First-principles data

YLiGe (P-62m) by r2SCAN => net magnetization 0.00 μB per atom
InRbO<sub>2</sub> (R-3m) by r2SCAN => net magnetization 0.00 μB per atom